NiMoZrHf [#99] by HSE → E$_{f}$ -0.20 eV per atom
LuRbSe$_{2}$ [#166], fixed RbLaSe$_{2}$ cell by GGA-PBEsol → average nearest-neighbor distance 3.081 Å, mean Lu-site bond distance (CN = 6) 2.921 Å
TlLi$_{2}$AsO$_{4}$ [#121] by SevenNet-0 (machine-learned potential) → E$_{f}$ -1.57 eV per atom
Hf$_6$MoWCo$_4$ [I4/mmm] by GGA-PBEsol → bulk modulus K 177 GPa
PbAgSeF [#129], -1.5% (001) biaxial strain by N12 → ε$_{s}$ 67.2
AsSeBr [#11] by rVV10 → atomic volume 27.3 Å3/atom
BaAuGaSn2 [I4mm] by WC → E$_{f}$ -0.61 eV per atom
Ti2WCu [P4/mmm] by GGA-PBEsol → elastic stiffness constant C$_{13}$ 117.3 GPa, elastic stiffness constant C$_{33}$ 225.8 GPa, elastic stiffness constant C$_{44}$ 66.31 GPa, free-carrier plasma energy averaged over all directions 4.791 eV, basal-plane Drude plasma energy ħω_p 4.872 eV, c-axis Drude plasma frequency 4.625 eV